SiCO4 (C2221), -3.6% axial strain along [001] at fixed cross-section
functional: DFT-PBEsol
average electron effective mass: 0.57 m_e

rutile (TiO2), sheared by +3.6% between the [110] and [001] axes
functional: vdW-DF
remark: doubtful
average electron effective mass: 0.93 m_e
experimental value: unstrained TiO2 (anatase, I41/amd): electron mass 1 m_e (smallest effective mass, slightly oxygen-deficient)

trigonal Cr2NaK3O8, biaxially strained by -2% in the (10-10) plane
functional: DFT-PBEsol
remark: doubtful
average electron effective mass: 3.95 m_e

wurtzite CdSe, biaxially strained by -2.4% in the (0001) plane
functional: DFT-r2SCAN
average electron effective mass: 0.10 m_e
experimental value: unstrained CdSe (P63mc): electron mass 0.13 m_e (at Γ)

NbHf2AlO8 (I-4)
functional: DFT-PBEsol
average electron effective mass: 1.44 m_e

GeSb2Te4, atomically thin sheet, +1.5% in-plane biaxial strain
functional: DFT-PBEsol
remark: doubtful: the gap is so narrow that the bands may be inverted
average electron effective mass: 0.09 m_e

Rb4PtPdF12 (R-3m)
functional: DFT-PBE
average electron effective mass: 5.00 m_e

Sn2ZnCaO6 (R3)
functional: vdW-DF-cx
average electron effective mass: 0.24 m_e

WCd2ZnN4 (Pc), biaxially strained by +0.75% in the (001) plane
functional: GLLB-SC
average electron effective mass: 0.68 m_e

Ga4P3As (Cm)
functional: DFT-PBEsol
remark: doubtful
average electron effective mass: 0.15 m_e

YScO3 (R32)
functional: DFT-PBE
average electron effective mass: 2.18 m_e

Zr2SrBaO6 (P4/mmm), biaxially strained by -4.5% in the (001) plane
functional: r2SCAN+rVV10
average electron effective mass: 0.48 m_e

spinel Rh2CdO4
functional: DFT-PBE
average electron effective mass: 0.53 m_e

Nb2AgNaO6 (R3)
functional: DFT-PBEsol
remark: doubtful
average electron effective mass: 0.91 m_e

TiSiC2 (R3m)
functional: DFT-PBEsol
remark: doubtful
average electron effective mass: 0.76 m_e

CaPbHfTiO6 (Pm), at 3 GPa
functional: LAK
remark: doubtful: the cells may differ in a second way, such as a distortion that only some of them made, so their differences needn't come from the stated change
average electron effective mass: 1.47 m_e

LiPSe2 (Cc)
functional: DFT-r2SCAN
remark: doubtful
average electron effective mass: 0.39 m_e

Bi3AlO6 (Imm2)
functional: DFT-PBEsol
average electron effective mass: 0.75 m_e

Ge5STe4 (Cm), biaxially strained by +2.4% in the (001) plane
functional: DFT-PBEsol
remark: doubtful: the gap is so narrow that the bands may be inverted
average electron effective mass: 0.20 m_e

Al2TeO6 (Cmmm)
functional: DFT-PBE
average electron effective mass: 0.28 m_e

V2MgCdO7 (C2)
functional: DFT-PBEsol
average electron effective mass: 2.28 m_e

SnPbCs2Cl6 (P4/mmm)
functional: DFT-PBE
average electron effective mass: 0.25 m_e

InGa3Te2Se2 (P3m1)
functional: r2SCAN+rVV10
average electron effective mass: 0.11 m_e

Zn3CdMgS5 (R3m)
functional: DFT (LDA)
average electron effective mass: 0.17 m_e

CdCu3SnSiO8 (R3m)
functional: DFT-PBEsol
remark: doubtful: the gap is so narrow that the bands may be inverted
average electron effective mass: 1.54 m_e

YbO (Fm-3m)
functional: DFT-PBE
average electron effective mass: 0.46 m_e

LuLaO3 (P3m1)
functional: DFT-PBEsol
average electron effective mass: 1.15 m_e

Ca2RbCsI6 (P4/mmm)
functional: DFT-PBEsol
average electron effective mass: 0.48 m_e

SnCdO2 (P4mm)
functional: PBE+D3(BJ)
average electron effective mass: 0.36 m_e

Na2TaNbO6 (R3)
functional: DFT-PBE
average electron effective mass: 0.75 m_e

Cs2NaAuCl6 (I4/mmm), at 3 GPa
functional: PBE+D3
average electron effective mass: 1.03 m_e

In5GaAs2P4 (P1)
functional: DFT-PBEsol
average electron effective mass: 0.04 m_e